DFT results

Rb2KInI4 in P2/m was studied in DFT-HSE06, where its calculated bandgap equals 3.70 eV.
Within evGW0@r2SCAN, PbMg3Zn2Se6 in Cm is found to have a calculated bandgap of 2.51 eV.
C3Si2Ti in No. 156 was studied in DFT-r2SCAN, where its calculated bandgap equals 1.48 eV.
Within N12, AuAg4Sn in Pm is found to have a calculated bandgap of 0.00 eV.